Calculated properties

G0W0+BSE run on AsCl3 in R-3, at 2 GPa finished: electron–hole binding energy of the lowest direct excitonic state = 0.962 eV, lowest bright exciton energy = 4.856 eV, refractive index at 589 nm including excitonic effects = 1.988
HSE06+BSE run on fluorite calcium fluoride, -1.5% equibiaxial strain in (110) finished: electron–hole binding energy of the lowest direct excitonic state = 1.308 eV, lowest bright exciton energy = 8.334 eV, refractive index at 589 nm including excitonic effects = 1.573; vs expt.: unstrained CaF2 (Fm-3m): exciton binding energy = 1 eV (single crystal, from exciton peak to conduction band bottom, spectra accuracy about 0.6 eV, X-ray emission/quantum yield spectra), refractive index = 1.43 (typical value)
HSE06+BSE run on F3 K3 O3 Te1 in R3, no. 146 finished: electron–hole binding energy of the lowest direct excitonic state = 2.885 eV, lowest bright exciton energy = 2.741 eV
HSE06+BSE run on LiCN in Cc, at 0.5 GPa finished: electron–hole binding energy of the lowest direct excitonic state = 2.582 eV, lowest bright exciton energy = 4.122 eV, refractive index at 589 nm including excitonic effects = 1.643
HSE06+BSE run on cubic perovskite thallium manganese fluoride finished: electron–hole binding energy of the lowest direct excitonic state = 0.857 eV, refractive index at 589 nm including excitonic effects = 1.787
HSE06+BSE run on C3H5N9 in P-1, at 3 GPa finished: electron–hole binding energy of the lowest direct excitonic state = 0.966 eV, refractive index at 589 nm including excitonic effects = 1.870
HSE06+BSE run on Br2 F1 La1 in R3m, no. 160 (remark: doubtful) finished: electron–hole binding energy of the lowest direct excitonic state = 1.046 eV, lowest bright exciton energy = 4.120 eV, refractive index at 589 nm including excitonic effects = 2.038
HSE06+BSE run on SrSnF6 in R-3 finished: electron–hole binding energy of the lowest direct excitonic state = 3.336 eV, lowest bright exciton energy = 5.360 eV, refractive index at 589 nm including excitonic effects = 1.430
HSE06+BSE run on C2 Hg1 N2 in I-42d, no. 122 finished: electron–hole binding energy of the lowest direct excitonic state = 1.583 eV, lowest bright exciton energy = 5.125 eV, refractive index at 589 nm including excitonic effects = 1.738; vs expt.: refractive index = 1.645 (at 589 nm, 298 K)
HSE06+BSE run on Kr (krypton) in Im-3m, no. 229, under 1 GPa pressure finished: electron–hole binding energy of the lowest direct excitonic state = 1.453 eV, lowest bright exciton energy = 7.292 eV, refractive index at 589 nm including excitonic effects = 1.575; vs expt.: Kr (solid, Fm-3m): exciton binding energy = 1.53 eV (depends on the exciton model applied); Kr (solid, Fm-3m) at ambient pressure: refractive index = 1.346 (at 546.1 nm, solid at the triple point)
HSE06+BSE run on Cd2 O6 P1 Sb1 in Cmcm, no. 63 finished: electron–hole binding energy of the lowest direct excitonic state = 0.887 eV, refractive index at 589 nm including excitonic effects = 1.972
G0W0+BSE run on LiAuBr2 in R-3m finished: electron–hole binding energy of the lowest direct excitonic state = 1.047 eV, refractive index at 589 nm including excitonic effects = 1.979